Compound & Space group & Theory & Remark & Result \\
\hline
Ba$_{2}$H$_{2}$BrCl$_{3}$ & Pm & DFT (PBEsol) & doubtful & hole conductivity effective mass (directional harmonic mean) 1.419 mₑ \\
AlRhF$_{6}$ & R-3 & DFT (PBEsol) & doubtful & hole conductivity effective mass (directional harmonic mean) 6.194 mₑ \\
FrNa$_{3}$I$_{4}$ & Cmmm & TASK & doubtful & hole conductivity effective mass (directional harmonic mean) 1.255 mₑ \\
K$_{4}$Na$_{2}$PAs & P-6m2 & DFT (PBEsol) & - & hole conductivity effective mass (directional harmonic mean) 0.741 mₑ; G$_{H}$ 11.26 GPa; VRH Young's modulus 27.90 GPa; elastic stiffness c11 36.31 GPa; elastic stiffness c12 12.07 GPa \\